DFT results

formula & space group & method & remark & result \\
\hline
orthorhombic FeIr$_3$Zn$_2$ & Cmmm, No. 65 & DFT-r2SCAN & - & magnetization M 0.00 Bohr magnetons per atom \\
monoclinic Cu$_2$Sc$_2$Ge$_4$O$_{13}$ & P2$_1$/m, No. 11 & DFT-r2SCAN & - & NN Ge–O separation 1.72 Å; NN Cu–O separation 1.93 Å; NN Sc–O separation 2.07 Å \\
orthorhombic V$_2$B$_3$ & Cmcm, No. 63 & DFT-r2SCAN & - & bare Drude plasma energy 4.62 eV; lowest unscreened intraband plasma energy over electric-field directions 4.10 eV; α$_s$ (opaque sample) 41 %; daylight transmission at 10 nm thickness 22 %; width of the energy range where the principal components of Re ε differ in sign 0.00 eV; ⟨ε$_2$^inter⟩ (800–2500 nm) 35 \\
monoclinic ScNb$_2$C$_2$ & C2/c, No. 15 & DFT-r2SCAN & - & theoretical electronic band gap 0.00 eV \\
orthorhombic Na$_2$PoCl$_6$ & Pnnm, No. 58 & r2SCAN+rVV10 & - & NN Po–Cl separation 2.61 Å; NN Na–Cl separation 2.75 Å \\
cubic Al$_6$Am$_4$O$_{12}$Se & I$\bar{4}$3m, No. 217 & DFT-r2SCAN & - & mean atomic volume 17.4 Å^3/atom \\
BaI2 & P-62m & r2SCAN+rVV10 & - & average Bader charge of Ba 1.52 e; average Bader charge of I -0.76 e \\
Ta3Mo8 & C2/m & DFT-r2SCAN & metallic, and in good metals electrons carry most of the heat & Pugh's ratio B/G 2.25; longitudinal wave speed c$_L$ 5.78 km/s; transverse sound velocity 3.05 km/s; average speed of sound 3.41 km/s; Debye characteristic temperature 401 K; amorphous limit of the lattice thermal conductivity 1.0 W m-1 K-1 \\